Calculated properties

We ran DD-RSH-CAM on interstitial B in ceria (CeO2) in Fm-3m (remark: r2SCAN misplaces the host's 4f levels; a lower state may be missing; this method missed its lab check) and found that its trap level E_t − E_v (3+/2+) is 3.00 eV, its trap depth E_c − E_t (3+/2+) is 2.13 eV, its trap level E_t − E_v (2+/+) is 3.40 eV and its trap depth E_c − E_t (2+/+) is 1.74 eV.
When Cr at the Ru position in Ru1 Ti1 in Pm3̄m (element-rich limits at μ_i = μ_i(pure element) or where a vacancy formation energy reaches zero, other compounds neglected) is calculated with optB86b-vdW on r²SCAN geometries (remark: not checked against measurements), the solution energy of Cr under Ru-rich conditions, relative to bulk Cr is 1.05 eV and the solution energy of Cr under Ti-rich conditions, relative to bulk Cr is -0.48 eV.
We ran RPBE//rev-vdW-DF2 on SiH₂Cl₂(ads) → SiHCl₂(ads) + H(ads) on Si-terminated PtSi(011), axes b < a < c, at an Si precoverage of 15.8 nm⁻² (1.58 nm² of surface per periodic cell) (remark: the surface itself rearranges; the layer rearranges into a higher form than its reference, and a lower one may exist; the layer rearranges into a lower form than its reference; an adsorbed state may be short-lived; the search may have missed a lower arrangement of the layer) and found that its reverse activation energy relative to the separately adsorbed products is 1.74 eV.
We ran DFT-PBEsol on diffusion of Si along the Σ3 (111) symmetric tilt grain boundary with a [11̄0] tilt axis in bcc Mo (remark: the same calculation in r2SCAN missed its lab check) and found that its Si interstitial/interstitialcy migration energy, [11̄0] direction is 1.80 eV and its Si interstitial/interstitialcy migration energy, [112̄] direction is 1.80 eV.
When Al diffusion in bulk hcp Ru is calculated with DFT-PBEsol (remark: the same calculation in r2SCAN missed its lab check), the substitutional Al energy relative to the most stable Al site there is 0.00 eV and the substitutional aluminum–ruthenium vacancy pair energy relative to the most stable aluminum state there is 2.81 eV.
We ran r²SCAN ΔSCF on Au at the Ga position in gallium monoarsenide (GaAs) (charge -2, atom: Ga with 4 As at 2.41 to 2.47 Å, 4.0 Å from the defect) (remark: such values missed their lab check, which had only other elements; one k-point can split like atoms by about 0.3 eV) and found that its E_B(Ga 2p) − E_B(Ga 2p, perfect crystal) is -0.58 eV, its Ga 2p initial-state CLS vs. defect-free bulk is -0.55 eV and its final-state contribution to the Ga 2p core-level shift relative to the perfect crystal is -0.03 eV.
When C at the Al position in luzonite Ga₀.₇₅Al₀.₂₅As in P4̄3m (alloy with ordered site occupancies) is calculated with DFT-r2SCAN, the Bader charge of the C atom in charge state +1 is -0.83 e, the Bader charge of the C atom in charge state 0 is -0.70 e and the Bader charge of the C atom in charge state -1 is -0.98 e.
When the second transition state in the aqueous cleavage of the Ge-N bond of GeF3-NHGe(OH)3 (a cluster model of the oxidised surface of a nitride of Ge) by H2O2 (keeping its O-O bond) (3 further explicit waters, etchant at 1 mol/L, associative path; at this point: H transfer) is calculated with ωB97M-V/SMD//B3LYP-D4, the Ge-N Wiberg bond order (bond to the leaving group) is 0.81, the q_IAO(central Ge) is 1.83 e and the leaving N atom charge (IAO) is -1.09 e.
We ran transition-state theory on HSE06-D3(BJ)//r²SCAN+rVV10 on the reaction SiH3CH3(g) + H* → SiH2CH3* + H2(g) (exchange with a surface group; the two bonds swap partners) at a surface Si atom on hydrogen-covered silicon (111) surface (cell cross-section 1.15 nm² parallel to the surface) (remark: not checked against measurements) and found that its log rate (base 10, s⁻¹ per free site) with the gas at 1 Torr as the initial state, at 400 °C is -13.3, its log rate (base 10, s⁻¹ per free site) with the gas at 1 Torr as the initial state, at 600 °C is -9.6, its log rate (base 10, s⁻¹ per free site) with the gas at 1 Torr as the initial state, at 800 °C is -7.2, its log rate (base 10, s⁻¹ per free site) with the gas at 1 Torr as the initial state, at 1000 °C is -5.5, its lg(k/s⁻¹), adsorbed state → TS, at 400 °C is -5.3 and its lg(k/s⁻¹), adsorbed state → TS, at 600 °C is -1.3.
When cubic SrTiO3 (Pm-3m) with Ge on 12.5% of the Ti sites (2.1×10²¹ cm⁻³) (periodic array of neutral dopants, at the undoped r2SCAN lattice, no spin-orbit coupling) is calculated with TASK on r²SCAN geometries (remark: not checked against measurements), the calculated band gap of the pristine host is 2.708 eV and the calculated occupied–unoccupied gap of the doped cell on the sampled k-grid is 2.715 eV.
We ran RPBE//rev-vdW-DF2 on NH₂ on EtCp-precovered Rh(211) (1.7 EtCp/nm²) (1.78 nm² of surface per periodic cell) (remark: the same calculation in rev-vdW-DF2 missed its lab check on clean surfaces; the clean surface's cell may differ in width) and found that its ΔE_ads relative to the clean surface (positive = weaker adsorption) is 0.10 eV.
When the gas-phase reaction Si(CH3)2(N(CH3)2)2 + Si(OH)3(Si(OH)3) → Si(CH3)2(N(CH3)2)(Si(OH)3) + Si(OH)3(N(CH3)2) (second reactant: a molecular model of an oxygen vacancy, which is an Si-Si bond; surface modeled: silica) is calculated with r²SCAN-D4 on a saddle from the learned potential OrbMol-v2 (remark: not checked against measurements; DFT didn't confirm this saddle), the saddle-point electronic energy on the singlet PES relative to the reactant asymptote is 126.6 kJ/mol.
When cubic BN (F-43m) containing 5.3×10²¹ cm⁻³ substitutional Zn on B sites (6.25% site fraction) (periodic charge-neutral doping, pristine r2SCAN lattice constants, SOC not included) is calculated with TASK on r²SCAN geometries (remark: not checked against measurements; its carriers are neither clearly free nor bound; the valence band edge is ill-defined), the shift of the lowest VBM sublevel (doped − undoped) is -0.999 eV, the spectral weight (SW) of the lowest of the levels split from the top of the valence band is 29 %, the valence band edge shift due to doping (second split component from the bottom) is 0.524 eV and the share of the valence-band-edge spectral weight in the second-lowest split level is 62 %.
When ZrO₂ + 3.12 at.% Zn (cation basis), orthorhombic Pbca, antipolar, with 1.56% of O sites empty to balance the dopant charge (epitaxial constraint: polar phase (001), biaxial strain 0%, orientation of lowest energy for this phase, 1 SQS, Zr₃₁ZnO₆₃) is calculated with HSE06 on r²SCAN+rVV10 geometries (remark: not checked against measurements), the highest occupied energy level vs. that of the ferroelectric Pca2_1 film, aligned on the anions is -0.10 eV and the conduction-band offset relative to the polar Pca21 film (anion-aligned) is -0.03 eV.
When the complex formed by Cu at the Zn position and Li at the Zn position in zinc monoxide (ZnO) (charge -1, spin 1/2, about Cs symmetry, nucleus: Li with 4 O at 1.96 to 2.03 Å, part of the defect, 3.12 Å from the atom with the most spin) is calculated with DD-PBE0 on HSE06 geometries, the a_iso(⁷Li) is 0.04 MHz, the dipolar HFCC A_dip of ⁷Li (A∥ = A_iso + 2A_dip) is 1.01 MHz, the nuclear quadrupole coupling constant of lithium-7 is -0.03 MHz and the local spin population from Voronoi analysis is 0.001 electrons.
We ran DFT-HSE06 on the complex formed by S at the O position and S at the O position in quartz (silicon(IV) oxide) in P3₂21 (charge +1, spin 1/2, about C2 symmetry, nucleus: O with 2 Si at 1.60 to 1.63 Å, 3.06 Å from the atom with the most spin, mean of 2 alike) and found that its principal component of A(¹⁷O) with the smallest absolute value is -1.06 MHz, its principal component of A(¹⁷O) with the second-largest magnitude is -1.13 MHz, its ¹⁷O HFC principal value A_ii (greatest in magnitude) is -4.19 MHz and its core spin-polarisation contribution to A_iso(¹⁷O) is 0.71 MHz.